Crystal; Case; Functional; Remark; Result
thermal ALD of CoSi on Co/Si-terminated CoSi(100) using CoCl2 and then SiH4; doses: 10 Pa for 2 s then 100 Pa for 10 s, with 5 s purges; a mean-field microkinetic model on RPBE//rev-vdW-DF2 (worse than guessing on published processes); "this model missed its lab check; growth from the precursor alone may be false; some by-products' volatility is assumed; self-limited growth, off the film's composition; the amount may depend on the film's assumed reach"; "net Co loading per cycle at T = 100 °C 12 atoms/nm²; net Si loading per cycle at T = 100 °C 24 atoms/nm²; net Co loading per cycle at T = 200 °C 19 atoms/nm²; net Si loading per cycle at T = 200 °C 37 atoms/nm²; net Co loading per cycle at T = 300 °C 26 atoms/nm²; net Si loading per cycle at T = 300 °C 52 atoms/nm²"
thermal ALD of CoSi2 on Si-terminated CoSi2(111) from Co(EtCp)2, then SiH2Cl2; doses: 10 Pa for 2 s then 100 Pa for 10 s, with 5 s purges; a mean-field microkinetic model on r2SCAN+rVV10//rev-vdW-DF2 (worse than guessing on published processes); "this model missed its lab check; growth from the precursor alone may be false; the model has no sink for the precursor's carbon, so any that stays limits growth; no growth of CoSi2, with solid C favoured; that may be false, as this functional puts deposition too far uphill"; "net Co loading per cycle at T = 200 °C 0.00 atoms/nm²; net Si loading per cycle at T = 200 °C 0.00 atoms/nm²; net Co loading per cycle at T = 300 °C 0.00 atoms/nm²; net Si loading per cycle at T = 300 °C 0.00 atoms/nm²"